crystal & symmetry & theory & C13 [GPa] & C33 [GPa] & C44 [GPa] & Poisson's ratio (Hill) & longitudinal sound velocity v_l (polycrystalline) [km/s] & polycrystalline shear wave velocity [km/s] \\
\hline
Cd3Mg3SSe5 & P3m1 & GGA-PBEsol & 37.29 & 77.34 & 13.15 & 0.367 & 4.033 & 1.850 \\